First-principles data

compound; symmetry; case; functional; remark; result
monoclinic hafnia; -; O vacancy defect paired with H in an interstitial position (Vac_O–H_i), on O bonded to 3 Hf at 2.08 Å on average, magnetization 1 μB per cell at charge 0 and 0 μB per cell at charge -1, not the lowest-energy form at charge -1; HISS; one charge is never the lowest (negative U); "ΔQ (0/-1) 4.93 amu^½ Å; maximum atomic displacement between charge states 0 and -1 1.59 angstrom"
rhombohedral yttrium oxyfluoride; R-3m, rhombohedral; Fe atom occupying an Y lattice site (Fe_Y); DD-RSH-CAM; -; "shortest Fe–O bond length, q = +3 1.94 angstrom; off-center displacement of Fe (charge state +3) 0.02 angstrom; shortest Fe–O bond length, q = +2 1.87 angstrom; off-center displacement of Fe (charge state +2) 0.23 angstrom; shortest Fe–O bond length, q = +1 1.92 angstrom; off-center displacement of Fe (charge state +1) 0.05 angstrom"
low-cristobalite SiO2(101) carrying 4.9 single (Q³) SiOH groups per 100 Å²; -; "reaction Ge-O-H* + SiMe3(NMe2) → Ge-O-SiMe3* + HNMe2 (next cycle's ligand exchange; following O-H* + GeCl4 → O-GeCl3* + HCl and then O-GeCl3* + H2O → O-GeCl2(OH)* + HCl and then O-GeCl2(OH)* + H2O → O-GeCl(OH)2* + HCl and then O-GeCl(OH)2* + H2O → O-Ge(OH)3* + HCl; the grafted Ge is bonded to one O of the surface), periodic cell with a 1.63 nm² cross section"; r²SCAN+rVV10; charges from the smooth valence density; "transition-state Bader charge of the reacting oxygen atom -1.30 e; transition-state Bader charge of the reacting hydrogen atom 0.51 e; transition-state Bader charge of the reacting silicon atom 2.83 e; transition-state Bader charge of the reacting nitrogen atom -1.38 e"
B-Nb2O5; C2/c; interstitial F; DD-RSH-CAM; this charge state isn't settled; shortest F–Nb bond length, q = +5 1.97 angstrom
P absorbed interstitially just beneath the TiSi(210) surface with Si/Ti termination; -; axes b < c < a, 1.0 P atoms/nm², most stable site 2.15 to 4.3 Å deep; BEEF-vdW on rescaled rev-vdW-DF2 geometries; "the same calculation in rev-vdW-DF2 missed its lab check on pure metals; metastable, as a structure with a displaced host atom lies over 1 eV lower"; "ΔE_abs for PH3(g) → P(abs) + 3/2 H2(g) (negative if exothermic) 2.23 eV; relative energy (on-surface phosphorus taken as zero) 3.20 eV"
reaction Ti(N(CH3)2)Cl* → TiCl* + N(CH3)2* on Si/Ti-terminated Ti5Si3(0001); -; -; RPBE//rev-vdW-DF2; the program warned about an electronic state; transition-state energy relative to the adsorbed reactant 0.53 eV
TeO2 in non-crystalline form; -; reaction Te-O + NH3 → Te-NH2 + H-O of one molecule with one Te-O bond, for one 1.95 Å Te–O bond chosen for its low-energy transition state, attacked Te coordinated by 4 O, leaving O by 2 Te, Te–O–Te angle 134°; PBE0-D3(BJ) on r²SCAN+rVV10 geometries; "the same calculation in r2SCAN+rVV10 missed its lab check on reaction energies; a learned potential made the glass; other bonds change too"; net reaction energy E_rxn (reference: molecule in vacuum and empty glass matrix, negative values favorable) 0.00 eV
rhombohedral BTO; -; P atom occupying a Ti lattice site (P_Ti); HSE; this charge state isn't settled; "shortest P–O bond length, q = +1 1.53 angstrom; off-center displacement of P (charge state +1) 0.50 angstrom; shortest P–O bond length, q = 0 1.54 angstrom; off-center displacement of P (charge state 0) 0.48 angstrom"
amorphous In-Ga oxide (In:Ga = 1:5); -; "O atom (bonded to 3 Ga; 1.59 Å from the defect) at interstitial H (charge +1; as a hydroxyl; nearest metals Ga at 2.3 Å, Ga at 2.5 Å, Ga at 2.6 Å, Ga at 3.0 Å and Ga at 3.2 Å)"; r²SCAN; "not checked against measurements; a learned potential made the glass; without the cell's charged background, about 0.2 eV higher per unit of positive charge; with the core hole its sign may differ"; "O 1s BE shift (initial state only) vs. mean O BE of the defect-free film -0.15 eV; initial-state O 1s core-level binding energy shift relative to the same atom in the defect-free structure 0.51 eV"
Al(C2H5)3 adsorbate on the Al termination of Al3Ta(110) with an existing CH3 adlayer (7.2 CH3 nm⁻²); -; simulation cell of 1.4 nm² in the surface plane; RPBE//rev-vdW-DF2; "the same calculation in rev-vdW-DF2 missed its lab check on clean surfaces; it may split as it lands; an adsorbed state may be short-lived; the layer has a lower arrangement that the search missed; it binds differently on the clean surface"; shift in adsorption energy vs. the clean surface (positive if weaker) 0.47 eV
one selenium atom on free-standing monolayer hexagonal BN with a six-atom pore (one missing hexagon); -; -; r²SCAN+rVV10; "not checked against measurements; roughly relaxed, and needn't be a minimum or a saddle"; energy with respect to the isolated atom, constrained at the neck of the widest channel -2.23 eV
cubic yttria; Ia-3, cubic; Cl atom occupying an O lattice site (Cl_O), charge -1, spin 1, about C1 symmetry, nucleus: Y with 6 O at 2.23 to 2.37 Å, 3.53 Å from the atom with the most spin, mean of 2 alike; PBEsol on HSE06 geometries; "hardly checked against measurements for such a metal; the orbital term is left out, and may be large; the isotropic part lacks core polarization"; "A_iso(⁸⁹Y) -13.0 MHz; ⁸⁹Y dipolar hyperfine coupling constant T (A∥ = A_iso + 2T) -1.55 MHz"
clean Ni(111); -; ordered monolayer of the sulfonic acid C12H26O3S (R-SO3H → RSO3* + ½ H2, R = dodecyl); r²SCAN+rVV10 on rev-vdW-DF2 geometries; "not checked against measurements; a small difference, which magnifies errors"; "differential reaction energy per molecule from 3.21 to 3.85 molecules/nm² (negative = favorable) -2.1 eV; differential reaction energy per molecule from 3.85 to 4.81 molecules/nm² (negative = favorable) -2.3 eV"
bilayer of WSiGeN4 (N-Si-N-W-N-Ge-N from the bottom) in AbBcBbA CaAbAaC stacking; -; stacking listed bottom to top, anions in uppercase; HSE06-D3(BJ) on r²SCAN+rVV10 geometries; not checked against measurements; ΔV (top vacuum − bottom vacuum) -1155.3 mV
cubic zinc blende Zn0.67Mg0.33O with S replacing 4.17% of the anions; -; zero external stress, random alloy modelled by one Zn32Mg16O46S2 SQS; r²SCAN+rVV10; -; "ECN(Zn) 3.9; mean bond length of zinc atoms 1.980 angstrom; ECN(Mg) 4.0; mean bond length of magnesium atoms 1.966 angstrom; ECN(O) 4.0; mean bond length of oxygen atoms 1.971 angstrom"
rearranged form of amorphous Al2O3 with F, then modified (O replaced by 2 F: 0.9 per nm²); -; recoil ejection of AlF2 from the surface, one run with AlF2 recoiling as a unit at an initial 15.64 eV along the outward normal, bound to the surface by 2 Al–O bonds, its Al starting 1.32 Å below the uppermost atom, 1.11 nm² supercell at 0 K; r²SCAN molecular dynamics; a learned potential made the glass; "force on the AlF2 group directed back towards the surface at 67.79 fs 4.09 eV/Å; force on the AlF2 group directed back towards the surface at 86.89 fs 3.30 eV/Å; force on the AlF2 group directed back towards the surface at 113.53 fs 1.18 eV/Å"